DFT results

DFT (r2SCAN) run on monoclinic HfO₂ [P2₁/c, #14], niobium-nitrogen pair (Nb_{Hf}–Nᵢ) (remark: Nb_Hf–N_i(-2) can rearrange into a lower defect; Nb_Hf–N_i can rearrange into a lower defect) finished: metastable (2−/−) level relative to the valence band maximum = 1.96 eV